r²SCAN predicts that N substituting for O (site 3 of 4) in YScTi2O7 in C2 (14.3% N) has a net spin magnetic moment per cell of 1 μ_B.
r²SCAN gives neutral interstitial H (H_i) in Rb2Ba3Cu2Sb2S10 in C2/m, No. 12 (supercell of 38 atoms) a net spin magnetic moment per cell of 1 μ_B and a largest atomic spin magnetic moment of 0.143 μ_B.
HSE06 predicts that a neutral Ge-on-Nb antisite defect (Ge_Nb) in Nb2Mn3Ge in R-3m, No. 166 (supercell of 24 atoms) (remark: doubtful) has a net spin magnetic moment per cell of 31.82 μ_B.
PBEsol gives a neutral vacancy on the In sublattice (V_In) (next to 3 P and 1 Sb) in In2Ga4P3Sb3 in P3m1, No. 156 (supercell of 48 atoms) (remark: doubtful: the moment doesn't fit the electron count, so bands are partly filled on this k-mesh) a net spin magnetic moment per cell of 0.654 μ_B and a largest atomic spin magnetic moment of 0.042 μ_B.
r²SCAN+rVV10 gives W substituting for V in tetragonal scheelite BiVO4 in I41/a (1 in 4) a net spin magnetic moment per cell of 1 μ_B and a largest atomic spin magnetic moment of 0.361 μ_B.
PBEsol gives Si substituting for In in InGaF6 in R-3 (1 in 4) (remark: doubtful) a net spin magnetic moment per cell of 0.346 μ_B and a largest atomic spin magnetic moment of 0.017 μ_B.
PBEsol gives a neutral Si-on-Cr antisite defect (Si_Cr) in VCrFeSi in F-43m, No. 216 (supercell of 32 atoms) (remark: doubtful) a net spin magnetic moment per cell of 0.007 μ_B.
PBEsol+SOC gives Bi substituting for Li in LiLa2FeO6 in R-3 (1 in 4) (remark: not the ground state) a net spin magnetic moment per cell of 13.95 μ_B, a largest atomic spin magnetic moment of 3.061 μ_B and a largest orbital moment magnitude on any atom of 0.218 μ_B.
PBEsol predicts that a neutral vacancy on the Ge sublattice (V_Ge) (site 1 of 2) in ordered Sn0.25Ge0.75O2 in P2/m, No. 10 (supercell of 48 atoms) (remark: doubtful: the moment doesn't fit the electron count, so bands are partly filled on this k-mesh) has a net spin magnetic moment per cell of 3.705 μ_B and a largest atomic spin magnetic moment of 0.470 μ_B.
mBEEF gives a neutral Zn-on-Pd antisite defect (Zn_Pd) (site 1 of 2) in Pd3Zn2O8 in C2/m, No. 12 (supercell of 26 atoms) a net spin magnetic moment per cell of 1.988 μ_B and a largest atomic spin magnetic moment of 0.174 μ_B.
PBEsol gives In substituting for Mn in Cs2MnBr6 in Fm-3m (1 in 4) (remark: doubtful: the moment doesn't fit the electron count, so bands are partly filled on this k-mesh) a net spin magnetic moment per cell of 9.741 μ_B and a largest atomic spin magnetic moment of 2.949 μ_B.
WC gives a neutral vacancy on the Rb sublattice (V_Rb) (site 3 of 3) in Rb3BiF6 in R3, No. 146 (supercell of 30 atoms) a net spin magnetic moment per cell of 1 μ_B and a largest atomic spin magnetic moment of 0.211 μ_B.
r²SCAN predicts that Zn on the Cu site (Zn_Cu) in Cs4Cu2SbBi in Amm2, No. 38 (site fraction 1/8) has a net spin magnetic moment per cell of 1 μ_B and a largest atomic spin magnetic moment of 0.090 μ_B.
PBEsol predicts that a neutral Ag-on-Sc antisite in Cs2ScAgF6 in Fm-3m (40-atom cell) has a net spin magnetic moment per cell of 1.995 μ_B and a largest atomic spin magnetic moment of 0.440 μ_B.
EV93 predicts that Sb on the Se site (Sb_Se) in Ga3AlSeTe5 in Cm, No. 8 (site fraction 1/5) has a net spin magnetic moment per cell of 1 μ_B and a largest atomic spin magnetic moment of 0.327 μ_B.
rev-vdW-DF2 predicts that As on the Se site (As_Se) in CdAl4P4Se in R3m, No. 160 (site fraction 1/4) (remark: doubtful: the moment doesn't fit the electron count, so bands are partly filled on this k-mesh) has a net spin magnetic moment per cell of 0.556 μ_B and a largest atomic spin magnetic moment of 0.144 μ_B.